DFT results

## YPd5Sb (P4/mmm)
PBEsol results
lowest optical phonon at the zone centre (negative if imaginary): 102.7 cm⁻¹

## Ba4GeP (P4/mmm), shear strain of +1.8% between the [110] and [001] directions
PBEsol results
lowest optical phonon at the zone centre (negative if imaginary): 32.08 cm⁻¹

## half-Heusler TiPtGe (F-43m), +2% uniaxial strain along [001], other dimensions held
r²SCAN results
lowest optical phonon at the zone centre (negative if imaginary): 186.9 cm⁻¹

## CaClI (C2/m), under uniaxial strain of +3% in the [001] direction, other dimensions fixed
r2SCAN+D3(BJ) results
lowest optical phonon at the zone centre (negative if imaginary): 42.94 cm⁻¹